Computed values

r2SCAN+rVV10 predicts that the etch step (*Si)SiF3 + HCl(g) → *SiH + SiClF3(g) (HCl breaking the last Si-Si back bond; once the site has reacted with 2 HF) on Si(111) with a full layer of H, one on each top Si atom (1.15 nm² cell) (remark: other bonds change too; the product probably lies well above its usual form) has a length of the new Si-H bond in the product of 1.51 Å.
r2SCAN+rVV10 gives the etch step (*O)3SiF + H2(g) → (*O)2SiHF + *OH (H2 breaking the Si-O back bond) on a-SiO2 (4.1 OH/nm²) (at the Si that starts bonded to F at 1.58, O at 1.60, O at 1.61 and O at 1.63 Å, whose 1.63 Å bond breaks, 1.45 nm² cell) (remark: one patch of a glass that a learned potential made; one site of one small amorphous model; the reference surface relaxed to a lower form; the surface is metastable, as it has a lower form) a length of the new Si-H bond in the product of 1.46 Å and a length of the new O-H bond in the product of 0.97 Å.
r2SCAN+rVV10 predicts that the etch step H(g) → H (on its neighbour Si), with the surface's Ge-Si parted (the first reaction of H• near the Ge-Si back bond of (*Si)2GeF2; once the site has reacted with 1 F2) on F-terminated Si0.5Ge0.5(100)-(2×1) surface with one F per dimer atom (at a site where one Si atom starts bonded to Si at 2.35, Ge at 2.39, Ge at 2.39, Ge at 2.40 Å, 1.22 nm² cell) (remark: one random arrangement of the alloy) has a length of the new Si-H bond in the product of 1.52 Å.
r2SCAN+rVV10 predicts that the etch step (*C)3SiH + H(g) → (*C)2SiH2 + *C• (H• breaking the Si-C back bond, from the Si side) on SiC (4H polytype, (0001) surface, each top Si singly H-terminated) (0.98 nm² cell) (remark: on the hexagonally stacked one of this polytype's two terraces) has a length of the new Si-H bond in the product of 1.50 Å.